First-principles data

Q: What does r2SCAN+rVV10 shifted to the HSE06 gap give for SrNi(CN)4·5H2O in C2/m?
A: The direct optical absorption onset E_onset at 1 μm⁻¹ is 3.77 eV, the calculated offset of the absorption onset above the band gap is 0.00 eV, the direct optical absorption onset E_onset at 10 μm⁻¹ is 3.82 eV, the absorption coefficient at 589 nm from direct transitions is 0.00 per μm and the ideal solar cell efficiency for a 0.5 μm thick absorber with direct absorption only is 0.3 %.

Q: What does r2SCAN shifted to the HSE06 gap with spin–orbit coupling give for K2AtF in P4/nmm?
A: The direct optical absorption onset E_onset at 1 μm⁻¹ is 3.75 eV, the calculated offset of the absorption onset above the band gap is 0.06 eV, the direct optical absorption onset E_onset at 10 μm⁻¹ is 4.80 eV, the absorption coefficient at 589 nm from direct transitions is 0.00 per μm and the ideal solar cell efficiency for a 0.5 μm thick absorber with direct absorption only is 0.4 %.

Q: What does r2SCAN shifted to the HSE06 gap give for Ga2S3 in P6122?
A: The direct optical absorption onset E_onset at 1 μm⁻¹ is 3.55 eV, the calculated offset of the absorption onset above the band gap is 0.51 eV, the direct optical absorption onset E_onset at 10 μm⁻¹ is 4.18 eV, the absorption coefficient at 589 nm from direct transitions is 0.00 per μm and the ideal solar cell efficiency for a 0.5 μm thick absorber with direct absorption only is 1.9 %.

Task: estimate the r2SCAN+U shifted to the HSE06 gap result for melilite-type Ba2MnGe2O7.
Answer: direct optical absorption onset E_onset at 1 μm⁻¹ 4.16 eV, calculated offset of the absorption onset above the band gap 0.59 eV, direct optical absorption onset E_onset at 10 μm⁻¹ 6.04 eV, absorption coefficient at 589 nm from direct transitions 0.00 per μm and ideal solar cell efficiency for a 0.5 μm thick absorber with direct absorption only 0.2 %

Task: estimate the r2SCAN shifted to the HSE06 gap result for TlHoF6 in R-3 (remark: 4f levels left out).
Answer: direct optical absorption onset E_onset at 1 μm⁻¹ 6.71 eV, calculated offset of the absorption onset above the band gap 0.60 eV, direct optical absorption onset E_onset at 10 μm⁻¹ 6.89 eV, absorption coefficient at 589 nm from direct transitions 0.00 per μm and ideal solar cell efficiency for a 0.5 μm thick absorber with direct absorption only 0.0 %

Task: estimate the r2SCAN+rVV10 shifted to the HSE06 gap result for OsC3O3Cl2 in C2/m.
Answer: direct optical absorption onset E_onset at 1 μm⁻¹ 4.21 eV, calculated offset of the absorption onset above the band gap 0.18 eV, direct optical absorption onset E_onset at 10 μm⁻¹ 4.30 eV, absorption coefficient at 589 nm from direct transitions 0.00 per μm and ideal solar cell efficiency for a 0.5 μm thick absorber with direct absorption only 0.0 %

Task: estimate the r2SCAN shifted to the HSE06 gap with spin–orbit coupling result for LiSrNpO5 in C2/c.
Answer: direct optical absorption onset E_onset at 1 μm⁻¹ 2.93 eV, calculated offset of the absorption onset above the band gap 0.14 eV, direct optical absorption onset E_onset at 10 μm⁻¹ 3.85 eV, absorption coefficient at 589 nm from direct transitions 0.00 per μm and ideal solar cell efficiency for a 0.5 μm thick absorber with direct absorption only 5.4 %

Task: estimate the r2SCAN shifted to the HSE06 gap with spin–orbit coupling result for PbLu2F8 in C2/m.
Answer: direct optical absorption onset E_onset at 1 μm⁻¹ 6.29 eV, calculated offset of the absorption onset above the band gap 0.06 eV, direct optical absorption onset E_onset at 10 μm⁻¹ 6.48 eV, absorption coefficient at 589 nm from direct transitions 0.00 per μm and ideal solar cell efficiency for a 0.5 μm thick absorber with direct absorption only 0.0 %

Task: estimate the r2SCAN+U shifted to the HSE06 gap result for FeSO3 in R-3.
Answer: direct optical absorption onset E_onset at 1 μm⁻¹ 4.11 eV, calculated offset of the absorption onset above the band gap 0.05 eV, direct optical absorption onset E_onset at 10 μm⁻¹ 5.62 eV, absorption coefficient at 589 nm from direct transitions 0.00 per μm and ideal solar cell efficiency for a 0.5 μm thick absorber with direct absorption only 0.0 %

Q: What does r2SCAN shifted to the HSE06 gap give for K2InCl5·H2O in Pnma?
A: The direct optical absorption onset E_onset at 1 μm⁻¹ is 5.40 eV, the calculated offset of the absorption onset above the band gap is 0.32 eV, the direct optical absorption onset E_onset at 10 μm⁻¹ is 5.97 eV, the absorption coefficient at 589 nm from direct transitions is 0.00 per μm and the ideal solar cell efficiency for a 0.5 μm thick absorber with direct absorption only is 0.0 %.

Task: estimate the r2SCAN+rVV10 shifted to the HSE06 gap result for Rb3AlCl6 in P21/c.
Answer: direct optical absorption onset E_onset at 1 μm⁻¹ 6.58 eV, calculated offset of the absorption onset above the band gap 0.36 eV, direct optical absorption onset E_onset at 10 μm⁻¹ 7.02 eV, absorption coefficient at 589 nm from direct transitions 0.00 per μm and ideal solar cell efficiency for a 0.5 μm thick absorber with direct absorption only 0.0 %

Task: estimate the r2SCAN shifted to the HSE06 gap result for Rb2SeF6 in P-3m1.
Answer: direct optical absorption onset E_onset at 1 μm⁻¹ 5.75 eV, calculated offset of the absorption onset above the band gap 0.33 eV, direct optical absorption onset E_onset at 10 μm⁻¹ 5.77 eV, absorption coefficient at 589 nm from direct transitions 0.00 per μm and ideal solar cell efficiency for a 0.5 μm thick absorber with direct absorption only 0.0 %

Q: What does r2SCAN+rVV10 shifted to the HSE06 gap give for C20H14F4N4O2 in P-1?
A: The direct optical absorption onset E_onset at 1 μm⁻¹ is 4.83 eV, the calculated offset of the absorption onset above the band gap is 0.26 eV, the direct optical absorption onset E_onset at 10 μm⁻¹ is 5.10 eV, the absorption coefficient at 589 nm from direct transitions is 0.00 per μm and the ideal solar cell efficiency for a 0.5 μm thick absorber with direct absorption only is 0.0 %.

Task: estimate the r2SCAN+U shifted to the HSE06 gap result for CeNdO2Cl2 in P4mm (remark: 4f levels left out).
Answer: direct optical absorption onset E_onset at 1 μm⁻¹ 5.23 eV, calculated offset of the absorption onset above the band gap 1.80 eV, direct optical absorption onset E_onset at 10 μm⁻¹ 7.32 eV, absorption coefficient at 589 nm from direct transitions 0.00 per μm and ideal solar cell efficiency for a 0.5 μm thick absorber with direct absorption only 0.0 %

Q: What does r2SCAN shifted to the HSE06 gap give for Zn2NCl in Pna21?
A: The direct optical absorption onset E_onset at 1 μm⁻¹ is 3.83 eV, the calculated offset of the absorption onset above the band gap is 0.22 eV, the direct optical absorption onset E_onset at 10 μm⁻¹ is 4.86 eV, the absorption coefficient at 589 nm from direct transitions is 0.00 per μm and the ideal solar cell efficiency for a 0.5 μm thick absorber with direct absorption only is 0.3 %.

Q: What does r2SCAN shifted to the HSE06 gap give for Rb3PuF7 in Cm?
A: The direct optical absorption onset E_onset at 1 μm⁻¹ is 4.19 eV, the calculated offset of the absorption onset above the band gap is 0.02 eV, the direct optical absorption onset E_onset at 10 μm⁻¹ is 6.39 eV, the absorption coefficient at 589 nm from direct transitions is 0.00 per μm and the ideal solar cell efficiency for a 0.5 μm thick absorber with direct absorption only is 0.0 %.

Q: What does r2SCAN+rVV10 shifted to the HSE06 gap give for HfGe2F8 in C2/m?
A: The direct optical absorption onset E_onset at 1 μm⁻¹ is 6.21 eV, the calculated offset of the absorption onset above the band gap is 0.12 eV, the direct optical absorption onset E_onset at 10 μm⁻¹ is 6.25 eV, the absorption coefficient at 589 nm from direct transitions is 0.00 per μm and the ideal solar cell efficiency for a 0.5 μm thick absorber with direct absorption only is 0.0 %.

Q: What does r2SCAN shifted to the HSE06 gap give for La3WO6(BO3) in P63?
A: The direct optical absorption onset E_onset at 1 μm⁻¹ is 5.01 eV, the calculated offset of the absorption onset above the band gap is 0.15 eV, the direct optical absorption onset E_onset at 10 μm⁻¹ is 5.18 eV, the absorption coefficient at 589 nm from direct transitions is 0.00 per μm and the ideal solar cell efficiency for a 0.5 μm thick absorber with direct absorption only is 0.0 %.

Q: What does r2SCAN+rVV10 shifted to the HSE06 gap give for Ba4Ge3S9Cl2 in P63?
A: The direct optical absorption onset E_onset at 1 μm⁻¹ is 3.86 eV, the calculated offset of the absorption onset above the band gap is 0.08 eV, the direct optical absorption onset E_onset at 10 μm⁻¹ is 4.16 eV, the absorption coefficient at 589 nm from direct transitions is 0.00 per μm and the ideal solar cell efficiency for a 0.5 μm thick absorber with direct absorption only is 0.2 %.

Q: What does r2SCAN shifted to the HSE06 gap give for thomsenolite (NaCaAlF6·H2O)?
A: The direct optical absorption onset E_onset at 1 μm⁻¹ is 9.20 eV, the calculated offset of the absorption onset above the band gap is 0.10 eV, the direct optical absorption onset E_onset at 10 μm⁻¹ is 10.23 eV, the absorption coefficient at 589 nm from direct transitions is 0.00 per μm and the ideal solar cell efficiency for a 0.5 μm thick absorber with direct absorption only is 0.0 %.

Task: estimate the r2SCAN shifted to the HSE06 gap result for Sr(ClO3)2 in Fdd2.
Answer: direct optical absorption onset E_onset at 1 μm⁻¹ 7.25 eV, calculated offset of the absorption onset above the band gap 0.15 eV, direct optical absorption onset E_onset at 10 μm⁻¹ 7.28 eV, absorption coefficient at 589 nm from direct transitions 0.00 per μm and ideal solar cell efficiency for a 0.5 μm thick absorber with direct absorption only 0.0 %

Task: estimate the r2SCAN shifted to the HSE06 gap result for Y4Al4O11 in P1.
Answer: direct optical absorption onset E_onset at 1 μm⁻¹ 3.01 eV, calculated offset of the absorption onset above the band gap 0.24 eV, direct optical absorption onset E_onset at 10 μm⁻¹ 3.15 eV, absorption coefficient at 589 nm from direct transitions 0.00 per μm and ideal solar cell efficiency for a 0.5 μm thick absorber with direct absorption only 4.1 %

Q: What does r2SCAN+U+rVV10 shifted to the HSE06 gap give for CsNiCoCl6 in P312?
A: The direct optical absorption onset E_onset at 1 μm⁻¹ is 3.33 eV, the calculated offset of the absorption onset above the band gap is 0.08 eV, the direct optical absorption onset E_onset at 10 μm⁻¹ is 3.57 eV, the absorption coefficient at 589 nm from direct transitions is 0.00 per μm and the ideal solar cell efficiency for a 0.5 μm thick absorber with direct absorption only is 2.1 %.

Q: What does r2SCAN shifted to the HSE06 gap give for TlBaIO6 in P-31c?
A: The direct optical absorption onset E_onset at 1 μm⁻¹ is 4.06 eV, the calculated offset of the absorption onset above the band gap is 0.79 eV, the direct optical absorption onset E_onset at 10 μm⁻¹ is 4.64 eV, the absorption coefficient at 589 nm from direct transitions is 0.00 per μm and the ideal solar cell efficiency for a 0.5 μm thick absorber with direct absorption only is 0.4 %.

Q: What does r2SCAN shifted to the HSE06 gap give for K3(B12H12)I in R-3m?
A: The direct optical absorption onset E_onset at 1 μm⁻¹ is 6.10 eV, the calculated offset of the absorption onset above the band gap is 0.21 eV, the direct optical absorption onset E_onset at 10 μm⁻¹ is 6.79 eV, the absorption coefficient at 589 nm from direct transitions is 0.00 per μm and the ideal solar cell efficiency for a 0.5 μm thick absorber with direct absorption only is 0.0 %.

Task: estimate the r2SCAN+U shifted to the HSE06 gap result for CaLa2MnO6 in R-3.
Answer: direct optical absorption onset E_onset at 1 μm⁻¹ 4.31 eV, calculated offset of the absorption onset above the band gap 0.09 eV, direct optical absorption onset E_onset at 10 μm⁻¹ 4.43 eV, absorption coefficient at 589 nm from direct transitions 0.00 per μm and ideal solar cell efficiency for a 0.5 μm thick absorber with direct absorption only 0.0 %

Task: estimate the r2SCAN+rVV10 shifted to the HSE06 gap result for HCl in Cmc21.
Answer: direct optical absorption onset E_onset at 1 μm⁻¹ 7.39 eV, calculated offset of the absorption onset above the band gap 0.12 eV, direct optical absorption onset E_onset at 10 μm⁻¹ 8.30 eV, absorption coefficient at 589 nm from direct transitions 0.00 per μm and ideal solar cell efficiency for a 0.5 μm thick absorber with direct absorption only 0.0 %

Q: What does r2SCAN shifted to the HSE06 gap give for LiMgAl3H12 in P21/c?
A: The direct optical absorption onset E_onset at 1 μm⁻¹ is 6.33 eV, the calculated offset of the absorption onset above the band gap is 0.15 eV, the direct optical absorption onset E_onset at 10 μm⁻¹ is 6.54 eV, the absorption coefficient at 589 nm from direct transitions is 0.00 per μm and the ideal solar cell efficiency for a 0.5 μm thick absorber with direct absorption only is 0.0 %.

Q: What does r2SCAN+rVV10 shifted to the HSE06 gap give for beta-PbO in Pbcm?
A: The direct optical absorption onset E_onset at 1 μm⁻¹ is 3.26 eV, the calculated offset of the absorption onset above the band gap is 0.30 eV, the direct optical absorption onset E_onset at 10 μm⁻¹ is 3.58 eV, the absorption coefficient at 589 nm from direct transitions is 0.00 per μm and the ideal solar cell efficiency for a 0.5 μm thick absorber with direct absorption only is 2.2 %.

Q: What does r2SCAN shifted to the HSE06 gap give for RbTl(SO4)2 in R32?
A: The direct optical absorption onset E_onset at 1 μm⁻¹ is 4.13 eV, the calculated offset of the absorption onset above the band gap is 0.23 eV, the direct optical absorption onset E_onset at 10 μm⁻¹ is 4.30 eV, the absorption coefficient at 589 nm from direct transitions is 0.00 per μm and the ideal solar cell efficiency for a 0.5 μm thick absorber with direct absorption only is 0.0 %.

Q: What does r2SCAN shifted to the HSE06 gap give for Na2SnGeO5 in P4/nmm?
A: The direct optical absorption onset E_onset at 1 μm⁻¹ is 3.77 eV, the calculated offset of the absorption onset above the band gap is 0.03 eV, the direct optical absorption onset E_onset at 10 μm⁻¹ is 4.90 eV, the absorption coefficient at 589 nm from direct transitions is 0.00 per μm and the ideal solar cell efficiency for a 0.5 μm thick absorber with direct absorption only is 0.3 %.

Task: estimate the r2SCAN shifted to the HSE06 gap with spin–orbit coupling result for K2PbZnCl6 in R-3.
Answer: direct optical absorption onset E_onset at 1 μm⁻¹ 4.31 eV, calculated offset of the absorption onset above the band gap 0.55 eV, direct optical absorption onset E_onset at 10 μm⁻¹ 4.31 eV, absorption coefficient at 589 nm from direct transitions 0.00 per μm and ideal solar cell efficiency for a 0.5 μm thick absorber with direct absorption only 0.0 %